Calculated properties

Task: estimate the HSE06 on r²SCAN geometries result for an O atom (bonded to 2 In and 1 Ga at 1.82 to 2.32 Å) in InGaZnO4 (amorphous, quench rate = 270 K/ps) (defect-free, quenched sample 6) (remark: such values missed their lab check; a learned potential made the glass; the sign means little, as η is near 1).
Answer: C_Q(¹⁷O) -5.02 MHz